r²SCAN predicts that interstitial H at the core of the 30° Shockley partial dislocation with As core atoms in cubic AlAs (F$\bar{4}$3m, no. 216) (Burgers vector 1/6⟨112⟩, line along ⟨110⟩, glide plane (111), core structure: glide set, with its core atoms paired along the line, one defect per 16.1 Å of line) has a shortest bond length of H at the dislocation core in the -1 charge state of 1.52 Å, a Löwdin charge on H at the dislocation core in charge state -1 of 0.04 e, a distance of the lowest-energy site from the dislocation core centre, charge state -1 of 1.0 Å and an excess Voronoi volume of its most stable site in the clean dislocation core, for charge state -1 of 2.9 %.
r2SCAN+rVV10 gives the etch step (*N)2(*NH)SiH + HF(g) → (*N)2SiHF···*NH2 (HF adding across the Si-N back bond (to *NH)) on β-Si$_{3}$N$_{4}$(0001) with 6.0 × 10¹⁴ Si-H and 6.0 × 10¹⁴ NH cm⁻² (computational cell spanning 1.50 nm² in the surface plane) a Si–F distance of the newly created bond at the product geometry of 1.68 Å and a N–H distance of the newly created bond at the product geometry of 1.02 Å.